Computed values

## Hf₂ZrTiO₈ [Cmm2]
DSH results
calculated Eg (direct): 5.340 eV

## B3 BeS, +1.5% biaxial strain in (110), no Poisson relaxation
WC results
calculated Eg (direct): 5.220 eV

## SrOBr [C2/m]
LDA results
calculated Eg (direct): 2.855 eV

## NaO [P63/mmc]
HSE06 results
calculated Eg (direct): 3.902 eV

## Li2CaI4 [C2/m]
HSE06 results
calculated Eg (direct): 5.232 eV

## Cs₂Na₃LiF₆ [C2]
LDA results
calculated Eg (direct): 5.966 eV

## Ruddlesden-Popper Ba₂SnO₄, shear strain of +4.5% between the [001] and [100] directions
PBEsol0 results
calculated Eg (direct): 5.728 eV
E_strain: 4.628 meV atom⁻¹
shearing stress (τ): 2.075 GPa

## SiGeO₄ [Pnc2]
N12-SX results
calculated Eg (direct): 5.902 eV